Mo3Si (Pm-3n), migration of the fluorine interstitial, p(F2) = 1 bar, dilute-solution approximation, compound formation neglected by r2SCAN+rVV10 + harmonic transition-state theory on rescaled r2SCAN geometries and vibrations (remark: not checked against measurements) => log10 P (permeability in atoms/m/s, T = 100 °C) -13.4, log10 P (permeability in atoms/m/s, T = 400 °C) 0.6, log10 P (permeability in atoms/m/s, T = 800 °C) 7.2
NiSi (Pnma), migration of the chlorine interstitial, in its stable configuration Cl displaces Si and occupies its site, along [010], where diffusion is fastest, Cl2 pressure of 1 bar, dilute limit assumed, compound formation neglected by RPBE + harmonic transition-state theory on rescaled r2SCAN geometries and vibrations (remark: not checked against measurements; the small cell strains the interstitial, raising its energy; the small cell strains the saddle, raising its energy; one saddle of the network is mostly a move of host atoms, with an assumed prefactor; an unconverged hop may be higher; a lower path may have been missed; reaching this path from the most stable site may cost more) => log10 P (permeability in atoms/m/s, T = 100 °C) -64.3, log10 P (permeability in atoms/m/s, T = 400 °C) -27.8, log10 P (permeability in atoms/m/s, T = 800 °C) -10.7
Ru (P63/mmc), migration of the oxygen interstitial, along the fastest direction [001], p(O2) = 1 bar, assuming a dilute solution and no compound formation by r2SCAN+rVV10 + harmonic transition-state theory on rescaled r2SCAN geometries and vibrations (remark: the same calculation in r2SCAN missed its lab check on diffusivities; reaching this path from the most stable site may cost more) => log10 P (permeability in atoms/m/s, T = 100 °C) -13.4, log10 P (permeability in atoms/m/s, T = 400 °C) 0.4, log10 P (permeability in atoms/m/s, T = 800 °C) 6.8
W (Im-3m), migration of the nitrogen interstitial, exposed to NH3 and H2 at 1 bar each, extrapolated from infinite dilution, ignoring compound formation by PBEsol + harmonic transition-state theory on rescaled r2SCAN geometries and vibrations (remark: the same calculation in r2SCAN missed its lab check on diffusivities) => log10 P (permeability in atoms/m/s, T = 100 °C) -14.7, log10 P (permeability in atoms/m/s, T = 400 °C) 2.4, log10 P (permeability in atoms/m/s, T = 800 °C) 10.5
Ir (Fm-3m), migration of the chlorine interstitial, exposed to HCl and H2 at 1 bar each, extrapolated from infinite dilution, ignoring compound formation by RPBE + harmonic transition-state theory on rescaled r2SCAN geometries and vibrations (remark: not checked against measurements; the small cell strains the interstitial, raising its energy; the small cell strains the saddle, raising its energy) => log10 P (permeability in atoms/m/s, T = 100 °C) -132.5, log10 P (permeability in atoms/m/s, T = 400 °C) -65.9, log10 P (permeability in atoms/m/s, T = 800 °C) -34.9
Ta (Im-3m), Cl migration by the interstitial mechanism, under 1 bar of Cl2, as if the solution stayed dilute and no compound formed by r2SCAN+rVV10 + harmonic transition-state theory on rescaled r2SCAN geometries and vibrations (remark: not checked against measurements) => log10 P (permeability in atoms/m/s, T = 100 °C) -15.5, log10 P (permeability in atoms/m/s, T = 400 °C) -0.8, log10 P (permeability in atoms/m/s, T = 800 °C) 6.0
OsAl (Pm-3m), H migration by the interstitial mechanism, no tunneling, under 1 bar of H2, as if the solution stayed dilute and no compound formed by r2SCAN + harmonic transition-state theory (remark: not checked against measurements) => log10 P (permeability in atoms/m/s, T = 100 °C) 8.0, log10 P (permeability in atoms/m/s, T = 400 °C) 13.1, log10 P (permeability in atoms/m/s, T = 800 °C) 15.5
Zr (P63/mmc), migration of the nitrogen interstitial, fastest diffusion direction, nearly isotropic, p(NH3) = p(H2) = 1 bar, assuming a dilute solution and no compound formation by RPBE + harmonic transition-state theory on rescaled r2SCAN geometries and vibrations (remark: the same calculation in r2SCAN missed its lab check on diffusivities; beyond the dilute limit, so only a formal value) => log10 P (permeability in atoms/m/s, T = 100 °C) 32.2, log10 P (permeability in atoms/m/s, T = 400 °C) 28.5, log10 P (permeability in atoms/m/s, T = 800 °C) 27.0
Mo3Al (Pm-3n), migration of the oxygen interstitial, p(O2) = 1 bar, dilute-solution approximation, compound formation neglected by PBEsol + harmonic transition-state theory on rescaled r2SCAN geometries and vibrations (remark: not checked against measurements) => log10 P (permeability in atoms/m/s, T = 100 °C) 13.6, log10 P (permeability in atoms/m/s, T = 400 °C) 15.6, log10 P (permeability in atoms/m/s, T = 800 °C) 16.6
IrAl (Pm-3m), migration of the fluorine interstitial, exposed to HF and H2 at 1 bar each, extrapolated from infinite dilution, ignoring compound formation by r2SCAN+rVV10 + harmonic transition-state theory on rescaled r2SCAN geometries and vibrations (remark: not checked against measurements; the real crystal is probably full of vacancies, unlike this ideal one) => log10 P (permeability in atoms/m/s, T = 100 °C) -52.0, log10 P (permeability in atoms/m/s, T = 400 °C) -20.9, log10 P (permeability in atoms/m/s, T = 800 °C) -6.3
NiAl (Pm-3m), Br migration by the interstitial mechanism, under 1 bar of Br2, as if the solution stayed dilute and no compound formed by r2SCAN+rVV10 + harmonic transition-state theory on rescaled r2SCAN geometries and vibrations (remark: not checked against measurements; the small cell strains the interstitial, raising its energy; the small cell strains the saddle, raising its energy) => log10 P (permeability in atoms/m/s, T = 100 °C) -92.1, log10 P (permeability in atoms/m/s, T = 400 °C) -43.2, log10 P (permeability in atoms/m/s, T = 800 °C) -20.6
TaN (P-6m2), migration of the boron interstitial, at rest B takes a site of N and pushes that atom out, in the fastest direction, within the (001) plane, under 1 bar each of B2H6 and H2, as if the solution stayed dilute and no compound formed by PBEsol + harmonic transition-state theory on rescaled r2SCAN geometries and vibrations (remark: not checked against measurements; reaching this path from the most stable site may cost more) => log10 P (permeability in atoms/m/s, T = 100 °C) -47.7, log10 P (permeability in atoms/m/s, T = 400 °C) -14.1, log10 P (permeability in atoms/m/s, T = 800 °C) 1.5
Rh (Fm-3m), P migration by the interstitial mechanism, under 1 bar each of PH3 and H2, as if the solution stayed dilute and no compound formed by r2SCAN+rVV10 + harmonic transition-state theory on rescaled r2SCAN geometries and vibrations (remark: not checked against measurements; the small cell strains the saddle, raising its energy) => log10 P (permeability in atoms/m/s, T = 100 °C) -14.8, log10 P (permeability in atoms/m/s, T = 400 °C) 2.1, log10 P (permeability in atoms/m/s, T = 800 °C) 10.0
Mo (Im-3m), migration of the hydrogen interstitial, H2 pressure of 1 bar, dilute-solution approximation, neglecting tunneling and compound formation by RPBE + harmonic transition-state theory on rescaled r2SCAN geometries and vibrations (remark: the same calculation in r2SCAN missed its lab check on activation energies) => log10 P (permeability in atoms/m/s, T = 100 °C) 6.7, log10 P (permeability in atoms/m/s, T = 400 °C) 12.2, log10 P (permeability in atoms/m/s, T = 800 °C) 14.8
Pd (Fm-3m), migration of the carbon interstitial, exposed to CH4 and H2 at 1 bar each, extrapolated from infinite dilution, ignoring compound formation by PBEsol + harmonic transition-state theory on rescaled r2SCAN geometries and vibrations (remark: the same calculation in r2SCAN missed its lab check on diffusivities; run without spin, though r2SCAN would give the crystal moments) => log10 P (permeability in atoms/m/s, T = 100 °C) -7.6, log10 P (permeability in atoms/m/s, T = 400 °C) 8.2
Co (P63/mmc), migration of the nitrogen interstitial, ferromagnetic, in the fastest direction, within the (001) plane, under 1 bar of N2, as if the solution stayed dilute and no compound formed by PBEsol + harmonic transition-state theory on rescaled RPBE geometries and vibrations (remark: the same calculation in RPBE missed its lab check on diffusivities) => log10 P (permeability in atoms/m/s, T = 100 °C) -1.6, log10 P (permeability in atoms/m/s, T = 400 °C) 7.2, log10 P (permeability in atoms/m/s, T = 800 °C) 11.4
CuAl2 (I4/mcm), migration of the chlorine interstitial, along the fastest direction [001], p(Cl2) = 1 bar, assuming a dilute solution and no compound formation by r2SCAN+rVV10 + harmonic transition-state theory on rescaled r2SCAN geometries and vibrations (remark: not checked against measurements) => log10 P (permeability in atoms/m/s, T = 100 °C) -12.8, log10 P (permeability in atoms/m/s, T = 400 °C) 0.8, log10 P (permeability in atoms/m/s, T = 800 °C) 7.1
PtAl2 (Fm-3m), migration of the oxygen interstitial, exposed to H2O and H2 at 1 bar each, extrapolated from infinite dilution, ignoring compound formation by r2SCAN+rVV10 + harmonic transition-state theory on rescaled r2SCAN geometries and vibrations (remark: not checked against measurements; a lower, broken-up form of the interstitial isn't counted) => log10 P (permeability in atoms/m/s, T = 100 °C) 10.2, log10 P (permeability in atoms/m/s, T = 400 °C) 14.8, log10 P (permeability in atoms/m/s, T = 800 °C) 17.1
Ta2N (P-31m), Cl migration by the interstitial mechanism, at rest Cl takes a site of N and pushes that atom out, in the fastest direction, within the (001) plane, under 1 bar each of HCl and H2, as if the solution stayed dilute and no compound formed by PBEsol + harmonic transition-state theory on rescaled r2SCAN geometries and vibrations (remark: not checked against measurements; the lowest interstitial has a host atom off its site, which may take a high barrier to reach; the small cell strains the saddle, raising its energy; reaching this path from the most stable site may cost more) => log10 P (permeability in atoms/m/s, T = 100 °C) -72.9, log10 P (permeability in atoms/m/s, T = 400 °C) -33.1, log10 P (permeability in atoms/m/s, T = 800 °C) -14.6
ZrB2 (P6/mmm), migration of the hydrogen interstitial, without tunneling correction, along the fastest diffusion direction, parallel to the (001) plane, p(H2) = 1 bar, dilute-solution approximation, compound formation ignored by PBEsol + harmonic transition-state theory on rescaled r2SCAN geometries and vibrations (remark: not checked against measurements) => log10 P (permeability in atoms/m/s, T = 100 °C) -5.0, log10 P (permeability in atoms/m/s, T = 400 °C) 5.7, log10 P (permeability in atoms/m/s, T = 800 °C) 10.6
RhAl (Pm-3m), migration of the oxygen interstitial, exposed to H2O and H2 at 1 bar each, extrapolated from infinite dilution, ignoring compound formation by r2SCAN + harmonic transition-state theory (remark: not checked against measurements) => log10 P (permeability in atoms/m/s, T = 100 °C) -19.6, log10 P (permeability in atoms/m/s, T = 400 °C) -1.6, log10 P (permeability in atoms/m/s, T = 800 °C) 6.8
Cu (Fm-3m), migration of the chlorine interstitial, exposed to HCl and H2 at 1 bar each, extrapolated from infinite dilution, ignoring compound formation by r2SCAN + harmonic transition-state theory (remark: not checked against measurements; the small cell strains the interstitial, raising its energy; the small cell strains the saddle, raising its energy) => log10 P (permeability in atoms/m/s, T = 100 °C) -55.1, log10 P (permeability in atoms/m/s, T = 400 °C) -22.8, log10 P (permeability in atoms/m/s, T = 800 °C) -7.8
ZrN (Fm-3m), migration of the chlorine interstitial, at rest Cl takes a site of N and pushes that atom out, under 1 bar of Cl2, as if the solution stayed dilute and no compound formed by PBEsol + harmonic transition-state theory on rescaled r2SCAN geometries and vibrations (remark: not checked against measurements; the small cell strains the interstitial, raising its energy; the small cell strains the saddle, raising its energy) => log10 P (permeability in atoms/m/s, T = 100 °C) -101.1, log10 P (permeability in atoms/m/s, T = 400 °C) -48.3, log10 P (permeability in atoms/m/s, T = 800 °C) -23.7
ScAl (Pm-3m), migration of the fluorine interstitial, exposed to HF and H2 at 1 bar each, extrapolated from infinite dilution, ignoring compound formation by r2SCAN+rVV10 + harmonic transition-state theory on rescaled r2SCAN geometries and vibrations (remark: not checked against measurements; beyond the dilute limit, so only a formal value) => log10 P (permeability in atoms/m/s, T = 100 °C) 9.4, log10 P (permeability in atoms/m/s, T = 400 °C) 13.2, log10 P (permeability in atoms/m/s, T = 800 °C) 15.1
RhSi (Pnma), migration of the nitrogen interstitial, along the fastest direction [010], p(N2) = 1 bar, assuming a dilute solution and no compound formation by r2SCAN+rVV10 + harmonic transition-state theory on rescaled r2SCAN geometries and vibrations (remark: not checked against measurements) => log10 P (permeability in atoms/m/s, T = 100 °C) -21.4, log10 P (permeability in atoms/m/s, T = 400 °C) -4.1, log10 P (permeability in atoms/m/s, T = 800 °C) 4.1
Ti2AlC (P63/mmc), migration of the hydrogen interstitial, without tunneling correction, along the fastest diffusion direction, parallel to the (001) plane, p(H2) = 1 bar, dilute-solution approximation, compound formation ignored by r2SCAN+rVV10 + harmonic transition-state theory on rescaled r2SCAN geometries and vibrations (remark: not checked against measurements) => log10 P (permeability in atoms/m/s, T = 800 °C) 18.7
Ti2N (P42/mnm), migration of the oxygen interstitial, along the fastest direction [001], p(O2) = 1 bar, assuming a dilute solution and no compound formation by PBEsol + harmonic transition-state theory on rescaled r2SCAN geometries and vibrations (remark: not checked against measurements; one saddle of the network is mostly a move of host atoms, with an assumed prefactor; beyond the dilute limit, so only a formal value) => log10 P (permeability in atoms/m/s, T = 100 °C) 66.7, log10 P (permeability in atoms/m/s, T = 400 °C) 44.7, log10 P (permeability in atoms/m/s, T = 800 °C) 34.6
Ni3Al (Pm-3m), Cl migration by the interstitial mechanism, under 1 bar each of HCl and H2, as if the solution stayed dilute and no compound formed by r2SCAN + harmonic transition-state theory (remark: not checked against measurements; run without spin, though r2SCAN would give the crystal moments; the small cell strains the interstitial, raising its energy; the small cell strains the saddle, raising its energy) => log10 P (permeability in atoms/m/s, T = 100 °C) -67.5, log10 P (permeability in atoms/m/s, T = 400 °C) -29.8, log10 P (permeability in atoms/m/s, T = 800 °C) -12.2
TiN (Fm-3m), migration of the fluorine interstitial, exposed to HF and H2 at 1 bar each, extrapolated from infinite dilution, ignoring compound formation by PBEsol + harmonic transition-state theory on rescaled r2SCAN geometries and vibrations (remark: not checked against measurements) => log10 P (permeability in atoms/m/s, T = 100 °C) -72.4, log10 P (permeability in atoms/m/s, T = 400 °C) -32.2, log10 P (permeability in atoms/m/s, T = 800 °C) -13.4
CoAl (Pm-3m), S migration by the interstitial mechanism, under 1 bar of S2, as if the solution stayed dilute and no compound formed by r2SCAN + harmonic transition-state theory (remark: not checked against measurements; run without spin, though r2SCAN would give the crystal moments; the small cell strains the interstitial, raising its energy; the small cell strains the saddle, raising its energy) => log10 P (permeability in atoms/m/s, T = 100 °C) -63.9, log10 P (permeability in atoms/m/s, T = 400 °C) -27.6, log10 P (permeability in atoms/m/s, T = 800 °C) -10.8
RuAl (Pm-3m), migration of the nitrogen interstitial, p(N2) = 1 bar, dilute-solution approximation, compound formation neglected by r2SCAN + harmonic transition-state theory (remark: not checked against measurements) => log10 P (permeability in atoms/m/s, T = 100 °C) -15.4, log10 P (permeability in atoms/m/s, T = 400 °C) -0.4, log10 P (permeability in atoms/m/s, T = 800 °C) 6.6
Ru2Al3 (I4/mmm), F migration by the interstitial mechanism, in the fastest direction, within the (001) plane, under 1 bar each of HF and H2, as if the solution stayed dilute and no compound formed by r2SCAN + harmonic transition-state theory (remark: not checked against measurements; the barrier differs much at the rougher settings that chose the path) => log10 P (permeability in atoms/m/s, T = 100 °C) -23.9, log10 P (permeability in atoms/m/s, T = 400 °C) -5.4, log10 P (permeability in atoms/m/s, T = 800 °C) 3.2